one H$_2$ molecule interacting with a free-standing graphene sheet with a naphthalene-shaped ten-atom vacancy whose 8 edge atoms are each bonded to one H atom by rev-vdW-DF2 on r2SCAN+rVV10 geometries (remark: r2SCAN+rVV10 missed its lab check on the few such cases measured; partly strain, at r2SCAN+rVV10's lattice constant) → relative energy of the membrane-crossing TS (free gas + sheet = 0) 0.030 eV, activation barrier E$_a$ for the physisorbed species to penetrate the sheet 0.091 eV